compound	space group	system	method	remark	result
HfZrO₄	#2	Zr-site Ge (Ge(Zr)), chemically ordered alloy	DFT (r2SCAN)	-	unpaired electron count at charge +2 0.0; unpaired electron count at charge +1 1; unpaired electron count at charge 0 0.0; unpaired electron count at charge -2 0.0
paratellurite (TeO₂)	-	interstitial Cu (Cuᵢ)	DFT (r2SCAN)	the spin is unsure; a lower state may be missing	unpaired electron count at charge +3 0.0; unpaired electron count at charge +2 1; unpaired electron count at charge +1 0.0; unpaired electron count at charge -1 0.0; on-site magnetic moment of Cu in the +2 charge state, integrated over the PAW sphere 0.56 μB
sapphire (Al₂O₃)	-	Al-site Mn (Mn(Al))	DFT (r2SCAN)	-	unpaired electron count at charge +1 3; unpaired electron count at charge 0 4; unpaired electron count at charge -1 5; on-site magnetic moment of Mn in the +1 charge state, integrated over the PAW sphere 2.83 μB; on-site magnetic moment of Mn in the 0 charge state, integrated over the PAW sphere 3.67 μB; on-site magnetic moment of Mn in the -1 charge state, integrated over the PAW sphere 4.47 μB
ZnInGaO₄	#160	In-site K (K(In))	DFT (r2SCAN)	-	unpaired electron count at charge -1 1; unpaired electron count at charge -2 0.0